First-principles data

formula; case; functional; remark; total electron-impact ionization cross section at 100 eV [Å²]; total electron-impact ionization cross section at 200 eV [Å²]; total electron-impact ionization cross section at 500 eV [Å²]; total electron-impact ionization cross section at 1000 eV [Å²]
gaseous GeCl3(NSi2H6); name: trichloro(disilylamino)germane; binary-encounter-Bethe (BEB) theory on Hartree-Fock orbitals with an ωB97M-V threshold; not checked against measurements; 19.9; 15.3; 8.75; 5.24
gaseous Si(OMe)3(O2CH); name: (formato)trimethoxysilane; binary-encounter-Bethe (BEB) theory on Hartree-Fock orbitals with an ωB97M-V threshold; not checked against measurements; 18.6; 15.8; 9.71; 6.00
gaseous TaF4(SMe); name: tetrafluoro(methanethiolato)tantalum; binary-encounter-Bethe (BEB) theory on Hartree-Fock orbitals with an ωB97M-V threshold; "not checked against measurements; Hartree-Fock's electronic state may differ from DFT's"; 12.5; 10.9; 6.89; 4.32
gaseous CdH2; name: cadmium dihydride; binary-encounter-Bethe (BEB) theory on Hartree-Fock orbitals with an ωB97M-V threshold; not checked against measurements; 4.98; 4.12; 2.57; 1.61
gaseous SiFCl2I; name: dichlorofluoroiodosilane; binary-encounter-Bethe (BEB) theory on Hartree-Fock orbitals with an ωB97M-V threshold; not checked against measurements; 13.2; 10.3; 5.94; 3.58
gaseous SnF2Br2; name: dibromodifluorotin; binary-encounter-Bethe (BEB) theory on Hartree-Fock orbitals with an ωB97M-V threshold; not checked against measurements; 11.2; 9.03; 5.40; 3.30
gaseous SbCl2Br; name: bromodichloroantimony; binary-encounter-Bethe (BEB) theory on Hartree-Fock orbitals with an ωB97M-V threshold; not checked against measurements; 13.0; 9.83; 5.53; 3.29
gaseous CS; name: carbon monosulfide; binary-encounter-Bethe (BEB) theory on Hartree-Fock orbitals with an ωB97M-V threshold; not checked against measurements; 5.03; 3.83; 2.17; 1.30
gaseous InF3(NHMe2); name: (dimethylamine)trifluoroindium; binary-encounter-Bethe (BEB) theory on Hartree-Fock orbitals with an ωB97M-V threshold; not checked against measurements; 13.1; 11.7; 7.58; 4.79
gaseous C7F8; name: octafluorotoluene; binary-encounter-Bethe (BEB) theory on Hartree-Fock orbitals with an ωB97M-V threshold; not checked against measurements; 16.4; 15.1; 10.0; 6.39
gaseous YCl3(SMe2); name: trichloro(dimethyl sulfide)yttrium; binary-encounter-Bethe (BEB) theory on Hartree-Fock orbitals with an ωB97M-V threshold; "not checked against measurements; Hartree-Fock's electronic state may differ from DFT's"; 20.9; 16.3; 9.40; 5.65
gaseous SnH3(OH); name: trihydrido(hydroxo)tin; binary-encounter-Bethe (BEB) theory on Hartree-Fock orbitals with an ωB97M-V threshold; not checked against measurements; 6.38; 5.00; 2.90; 1.75